First-principles data

Measurements on NiF2 (P42/mnm) find a Debye temperature of 461.9 K (rutile, 300 K, from elastic constants, from Hill average sound velocities at room temperature, ultrasonic pulse). PBE predicts that rutile NiF2 (space group P42/mnm) has a θD from elastic constants of 437.3 K.
PET-OMat-S+D3(BJ) (machine-learned potential) gives ordered CdS0.5Te0.5 (space group P3m1) an elastic stiffness coefficient c44 of 9.25 GPa, a ν_VRH of 0.385, an aggregate compressional wave velocity VP of 3.422 km/s, a polycrystalline shear wave velocity of 1.481 km/s and a θD from elastic constants of 160.8 K.
PBEsol gives ordered W0.8Mo0.2N (space group P-6m2) (-1% uniaxial strain along [0001]) a volume per atom of 10.0 A^3/atom.
Measurements on unstrained Rb2MoO4 (C2/m) find a density of 3.85 g/cm³. PBEsol predicts that monoclinic rubidium molybdate (+1.5% uniaxial strain along [100]) has an a-axis lattice constant of 12.94 Å, a cell parameter along the b axis of 6.167 Å, a unit-cell edge length c of 7.803 Å, a crystallographic density Dx of 3.930 g cm⁻³, an avg. NN distance rNN of 2.071 Å and a d_min(Rb–first shell) of 2.805 Å.
Measurements on BN (hexagonal, P63/mmc) at ambient pressure find a band gap of 6.4 eV (approximate). GW (G₀W₀@PBE) gives w-boron nitride (space group P6_3mc) (at 4 GPa) a computed energy gap of 6.73 eV.
LDA predicts that L10-ordered GaMn (+1.5% biaxial strain in the (001) plane, other dimensions held) has a net magnetization of 1.29 μB/atom.
PBEsol predicts that WTeO6 (space group P4/mmm) has a crystallographic density Dx of 6.207 g cm⁻³, an avg. NN distance rNN of 1.895 Å, an a-axis lattice constant of 5.359 Å and an average Te-site bond length (5 nearest neighbors) of 1.896 Å.
AM05 predicts that ordered Ge0.5Si0.5O2 (space group Pnc2) has a volume per atom of 8.5 A^3/atom.